Computed values

BaMgIn3 (space group I4mm), neutral V_In (5-fold site), 25-site supercell; TASK; density of states within about 0.4 eV of the Fermi energy 0.347 states/eV per atom
Rb2MgHF3, film, in (100) orientation,, ~10 Å slab cut parallel to {100} of the tetragonal parent structure, with Tl occupying the outermost Rb sites; hybrid DFT (HSE06); calculated E_gap 3.40 eV
Cr8Co (space group I4/mmm), neutral C interstitial, 27-atom cell, Co-rich; DFT (r2SCAN) (remark: doubtful); energy of formation 0.68 eV
FePt2Au (space group R-3m), (11-20) surface, 8.3 Å film; HSE12s; work function 4.63 eV
CsAuSe3(010) surface (space group C2/c), film thickness 13.1 Å; r²SCAN+rVV10; valence band maximum below the vacuum level 5.35 eV
Ti2Co2Pd(100) surface (space group P4/mbm), film thickness 6.7 Å; hybrid DFT (HSE06); density of states within about 0.2 eV of the Fermi energy 0.530 states/eV per atom
Hg4S3Se (space group P3m1); OFR2; calculated HOMO-LUMO gap 0.000 eV
Co2AlGe2, film, in (0001) orientation,, thickness ≈ 9 Å, indices referred to the ordered cell, Si substituted for the outermost Ge; DFT (r2SCAN); calculated E_gap 0.00 eV
Sc2AsPO6 (space group R3m); SOGGA11; average high-frequency dielectric constant 3.505; n_avg (long-wavelength limit, mean over directions) 1.872; optical anisotropy Δn (ne − no) -0.145
K2SCl4Br2(101) surface (space group I4/m), film thickness 17.0 Å; hybrid DFT (HSE06); electron affinity χ 3.97 eV
diindium pentatelluride (space group C2/m); HSE06+D3; average spacing between adjacent layers 6.866 angstrom
TiFe4Zn (space group F-43m), Ga_Zn, substituted fraction x = 1/4; PET-OMat-S (machine-learned potential); energy of substitution -0.42 eV
Al4In2PSb5 (space group Aem2); BEEF-vdW (remark: doubtful: it includes the strain energy of another functional's geometry); formation energy per atom -0.16 eV per atom
Cu11Al (space group P-62m), (10-10) surface, 11.4 Å film; EAM (force field); surface energy per unit area 1.46 J/m²
In2Al2NAs3 (space group Pmm2); DFT (PBEsol); average volume per atom 21.5 A^3/atom
Sn2OF5 (space group C2/m); hybrid DFT (HSE06); calculated largest eigenvalue gap in the neighborhood of the Fermi level 3.536 eV; calculated HOMO-LUMO gap 3.536 eV